Calculated properties

An In atom (with a share of the trapped electrons; neighbours O at 2.22, 2.25, 2.25, 2.28 and 2.30 Å; nearest metal Ga at 2.92 Å; 1.92 Å from the defect) at an O vacancy (charge 0; the missing O was bonded to 1 In, 1 Ga and 2 Zn; nearest metals Ga at 1.5 Å, In at 1.9 Å, Zn at 2.2 Å, Zn at 2.5 Å and In at 3.5 Å) in amorphous InGaZnO4 (cooled at 270 K/ps) was studied in HSE06 ΔSCF on r²SCAN geometries (remark: not checked against measurements; a learned potential made the glass), where its core-level In 3d binding-energy shift (relative to its element's mean in the defect-free film) equals -0.19 eV.